Calculated properties

formula, symmetry, system, method, remark, result, experiment
WCaBa₂O₆, C2/m, -, DFT (r2SCAN), -, energy of formation -3.1 eV per atom, -
LaBa₂SbO₆, R3̄, -, rSCAN, -, calculated smallest direct gap 4.870 eV, -
GeSe₂, P4₁2₁2, -, hybrid DFT (HSE06), -, density 4.508 g/cm³; mean distance to the nearest neighbour 2.347 Å; lattice constant a 6.247 Å; lattice constant c 8.705 Å; mean distance from the Se site to its 2 nearest neighbours 2.372 Å, GeSe2 (amorphous): density 4.22 g/cm³
Co₄Pt₇, P1̄, -, EAM (force field), without LO-TO splitting, top optical phonon 220 cm⁻¹, -
Zr3Pt2NiGe3, P3m1, -, PET-OMAD-S (machine-learned potential), -, volume 18 Å³ per atom, -
GePBr, P6₃mc, at a pressure of 1 GPa, r²SCAN+D3(BJ), -, lowest optical phonon at the zone centre (negative if imaginary) -74.50 cm⁻¹, -
AlCuSSe, Pc, "P1 ordered phase, 50% dissimilar pairs", DFT (PBEsol), doubtful: it relaxed to a cell whose proportions differ from the given one's by over 8%, volume 20 Å³ per atom, -
ordered Ba₀.₇₅Ca₀.₂₅S, P4/mmm, -, DFT (r2SCAN), -, volume 31 Å³ per atom, -
C₁₆H₄Cl₄N₄, P1̄, "(001) biaxial strain, ε = +0.5%", r²SCAN+D3(BJ), -, "energy relative to the unstrained cell 0.037 meV/atom; mean in-plane stress, positive in tension 0.107 GPa", -
Al₃Co₅, P3m1, constrained to the Cu₅Al₃ lattice, DFT (PBEsol), -, net moment 0.8 μB per atom, -
PdCoNiAuIn6, Pm, -3% biaxial strain in the (001) plane, DFT (r2SCAN), -, lattice constant a 5.331 Å; lattice constant b 4.367 Å; lattice constant c 8.081 Å; density 9.799 g/cm³; mean distance to the nearest neighbour 2.652 Å; shortest distance from In to its first shell of neighbours 2.632 Å, -
Al₂In₂SrBaTe₈, P422, -, DFT (PBEsol), -, bulk modulus 24 GPa, -
Hg₂MgSSe₂, Cmc2₁, -, PET-MAD-S 1.6 (machine-learned potential), -, energy of formation -0.7 eV per atom, -
Ru₅NbGe₄, P4/mmm, -, hybrid DFT (HSE06), -, density of states within about 0.2 eV of the Fermi level 0.331 states/eV per atom, -
WMo3S6Se2, Imm2, at 0.5 GPa, GFN1-xTB (tight binding), doubtful: it relaxed to a cell whose proportions differ from the given one's by over 8%, volume 18 Å³ per atom, -
IrTi, P4/mmm, -0.8% strain applied along the [110] axis, SevenNet-0 (machine-learned potential), -, "energy relative to the unstrained cell 0.372 meV/atom; uniaxial stress, positive in tension -1.002 GPa", -